| compound | symmetry | method | remark | result |
|---|---|---|---|---|
| Zr$_{6}$Ge$_{2}$O | P4/mnc | r2SCAN | - | ratio of the second-largest to the largest principal plasma energy 0.96; planar-surface α$_{s}$ 43 %; luminous transmittance in daylight (200 nm film) 0.00 %; −ε$_{1}$/ε$_{2}$ at 555 nm 0.00; reflectance R at λ = 555 nm 50 %; polarization contrast in reflectance at 555 nm 7 points |
| Sr$_{4}$Pt | Cmce | r2SCAN | - | ratio of the second-largest to the largest principal plasma energy 0.85; planar-surface α$_{s}$ 38 %; luminous transmittance in daylight (10 nm film) 56 %; −ε$_{1}$/ε$_{2}$ at 633 nm 0.94; reflectance R at λ = 633 nm 63 %; polarization contrast in reflectance at 633 nm 5 points |
| Y$_{5}$Cu$_{2}$Te$_{2}$ | Cmce | r2SCAN+rVV10 | - | ratio of the second-largest to the largest principal plasma energy 0.87; planar-surface α$_{s}$ 53 %; luminous transmittance in daylight (10 nm film) 54 %; −ε$_{1}$/ε$_{2}$ at 633 nm 0.23; reflectance R at λ = 633 nm 47 %; polarization contrast in reflectance at 633 nm 2 points |
| Cu$_{2}$ZnGeTe$_{3}$Se | Cm | r2SCAN+rVV10 | only rough, in a semimetal | ratio of the second-largest to the largest principal plasma energy 0.73 |
| monoclinic Er4UC4 (erbium uranium carbide) | C2/m | r2SCAN | - | ratio of the second-largest to the largest principal plasma energy 0.77; planar-surface α$_{s}$ 60 %; luminous transmittance in daylight (200 nm film) 0.00 %; −ε$_{1}$/ε$_{2}$ at 555 nm 0.00; reflectance R at λ = 555 nm 42 %; polarization contrast in reflectance at 555 nm 5 points |
| NbWSe$_{4}$ | Pmmn | r2SCAN | - | ratio of the second-largest to the largest principal plasma energy 0.53; planar-surface α$_{s}$ 67 %; luminous transmittance in daylight (10 nm film) 43 %; −ε$_{1}$/ε$_{2}$ at 633 nm 0.00; reflectance R at λ = 633 nm 35 %; polarization contrast in reflectance at 633 nm 12 points |
| Ti$_{4}$GeN$_{3}$ | P6$_{3}$/mmc | r2SCAN | - | ratio of the second-largest to the largest principal plasma energy 1; planar-surface α$_{s}$ 35 %; luminous transmittance in daylight (10 nm film) 23 %; −ε$_{1}$/ε$_{2}$ at 633 nm 0.573; reflectance R at λ = 633 nm 70 %; polarization contrast in reflectance at 633 nm 8 points |
| La$_{2}$O | P4/mmm | r2SCAN | - | ratio of the second-largest to the largest principal plasma energy 0.97; planar-surface α$_{s}$ 27 %; luminous transmittance in daylight (10 nm film) 33 %; −ε$_{1}$/ε$_{2}$ at 633 nm 1.11; reflectance R at λ = 633 nm 73 %; polarization contrast in reflectance at 633 nm 4 points |